DFT results

Crystal & Symmetry & Functional & ΔE$_f$ [eV atom⁻¹] \\
\hline
K3Cu3Sb2 & R-3m & r²SCAN+rVV10 & -0.3 \\